When La2Ir2In [P4/mbm, No. 127] is calculated with r2SCAN, the unsigned quadrupole coupling constant (QCC) of In is 86.5 MHz and the position of the highest-frequency peak in the indium NQR spectrum is 14.4 MHz.
We ran r2SCAN on low-temperature Co3Sn2 and found that its ΔHf is 0.10 eV per atom. In the lab, Co3Sn2 (NiAs type, P63/mmc) shows a formation enthalpy of -56.4 kJ/mol (298 K).
When VCoRhCu [F-43m, No. 216] is calculated with r2SCAN, the avg. Bader vol. (V) is 9.4 Å^3, the avg. Bader vol. (Co) is 12.1 Å^3, the avg. Bader vol. (Rh) is 16.5 Å^3 and the avg. Bader vol. (Cu) is 11.0 Å^3.
When cobalt tribromide [C2/m, No. 12] is calculated with r2SCAN, the mean combined spin moment of each Co atom and the polarization it induces is 2.01 μ_B.
We ran r2SCAN on PbHBrF2 [P21/m, No. 11] and found that its mean Bader charge on lead atoms is 1.46 e, its mean Bader charge on hydrogen atoms is 0.75 e, its mean Bader charge on bromine atoms is -0.61 e and its mean Bader charge on fluorine atoms is -0.80 e.
We ran r2SCAN on Y2CuGe2O8 [Cm] and found that its mh at 2° to the (100) plane normal is 4.7 m₀, its effective mass of holes at 2° to the c-axis is 13 m₀ and its b-axis hole mass mh,b is 33 m₀.
When AgTe2 [Pnnm, No. 58] is calculated with r²SCAN+rVV10, the cell volume per atom is 28.7 Å^3/atom.
We ran r²SCAN+rVV10 on C3H9N3O3 [P-1, No. 2] and found that its second-order elastic constant C44 is 1.8 GPa, its second-order elastic constant C55 is 2.0 GPa, its second-order elastic constant C66 is 14.8 GPa, its second-order elastic constant C14 is -0.3 GPa, its second-order elastic constant C15 is -0.1 GPa and its second-order elastic constant C16 is -1.0 GPa.
We ran HSE06 on Na4OsN3 [Cc] and found that its calculated band gap Eg is 1.75 eV.
When Ba2Pt2Al [R-3m] is calculated with r²SCAN+rVV10, the width of the photon-energy range with hyperbolic dispersion is 0.00 eV and the average interband contribution to Im(ε) in the 800–2500 nm range is 25.
We ran r2SCAN on Sr2Rh4IrSb3 [P-4m2, No. 115] and found that its Rh–Ir nearest-neighbor distance is 2.57 Å, its Rh–Sb nearest-neighbor distance is 2.57 Å and its Sr–Sb nearest-neighbor distance is 3.41 Å.
We ran r²SCAN+U on KPuSn2Cl8 [P-1] and found that its avg. Bader vol. (K) is 21.6 Å^3, its avg. Bader vol. (Pu) is 20.9 Å^3, its avg. Bader vol. (Sn) is 25.7 Å^3 and its avg. Bader vol. (Cl) is 34.7 Å^3.